formula; symmetry; theory; ρ [g/cc]; E_hull (compound itself excluded from the hull) [meV atom⁻¹]; E_coh per atom [eV atom⁻¹]
LiWS2; F-43m; r²SCAN; 7.01; 113; 4.83